First-principles data

Zn5Mn3 (Cmmm) by the RPA on formation and cohesion (on r2SCAN's orbitals) (remark: from α-Mn) → RPA formation energy -0.05 eV per atom